Simulation summary

* Zn6Au2CuNb3 in Cmmm, -2.4% uniaxial strain parallel to [010]: GGA-PBEsol (remark: doubtful) strain energy per atom 2.293 meV per atom
* strontium metatantalate in C2/m, sheared by +1.2% between the [100] and [010] axes: PET-OMAD-S+D3(BJ) (machine-learned potential) strain energy per atom 0.276 meV per atom, shear stress σs 0.513 GPa
* 3C-aluminum nitride, +1.5% uniaxial strain parallel to [111]: GGA-PBEsol strain energy per atom 2.980 meV per atom, stress along the uniaxial loading direction (positive for tension) 6.197 GPa
* AlTlLi2Se4 in I-4, ε_biax = -2% in the (001) plane: PET-OMAD-S (machine-learned potential) strain energy per atom 2.228 meV per atom, mean in-plane normal stress in the tension-positive convention -0.756 GPa
* Cu4Hg2SiGeS8 in Pm, +1% uniaxial strain along [100], other dimensions held: GGA-PBEsol strain energy per atom 0.906 meV per atom, stress along the uniaxial loading direction (positive for tension) 1.510 GPa
* Zn2SrF6 in C2/m, ε_biax = +2.4% in the (001) plane: vdW-DF-cx strain energy per atom 4.501 meV per atom, mean in-plane normal stress in the tension-positive convention 2.043 GPa
* MgAl2O4 spinel in Fd-3m, -2.4% biaxial strain in the (111) plane, other dimensions held: PET-MAD-S 1.6+D3(BJ) (machine-learned potential) strain energy per atom 17.56 meV per atom, mean in-plane normal stress in the tension-positive convention -13.17 GPa
* KIF2 in P6_3/mmc, ε_biax = -1.5% in the (10-10) plane: LDA+SOC strain energy per atom 1.200 meV per atom, mean in-plane normal stress in the tension-positive convention -0.562 GPa
* FeSc3O in Pm-3m, ε_biax = -1.5% in the (111) plane: PET-OMat-S (machine-learned potential) strain energy per atom 5.247 meV per atom, mean in-plane normal stress in the tension-positive convention -3.192 GPa
* zinc-blende gallium antimonide, ε_biax = +1.5% in the (110) plane: GGA-PBEsol strain energy per atom 4.180 meV per atom, mean in-plane normal stress in the tension-positive convention 1.572 GPa
* hexagonal tungsten disilicide in P6_222, +0.8% uniaxial strain parallel to [11-20]: N12 strain energy per atom 0.876 meV per atom, stress along the uniaxial loading direction (positive for tension) 2.822 GPa
* Cs2Na2Mg4SbAs3 in I4mm, -3.6% biaxial strain in the (001) plane: PET-OMAD-S (machine-learned potential) strain energy per atom 14.52 meV per atom, mean in-plane normal stress in the tension-positive convention -2.273 GPa
* Al2ZnSeTe3 in P1, uniaxial strain ∥ [001]: -2.25%, transverse dimensions constant: r2SCAN meta-GGA strain energy per atom 3.610 meV per atom, stress along the uniaxial loading direction (positive for tension) -1.788 GPa
* Al3Ga2InSb6 in P3m1, ε_biax = +2% in the (11-20) plane: DFT-LDA strain energy per atom 7.583 meV per atom, mean in-plane normal stress in the tension-positive convention 2.015 GPa
* niobium in Fddd, ε_biax = +1.5% in the (010) plane: PET-OMAD-S (machine-learned potential) strain energy per atom 3.955 meV per atom, mean in-plane normal stress in the tension-positive convention 2.262 GPa
* tetradymite (Bi2Te2S) in R-3m, -3% uniaxial strain along [11-20]: r2SCAN+rVV10 strain energy per atom 5.897 meV per atom, stress along the uniaxial loading direction (positive for tension) -1.996 GPa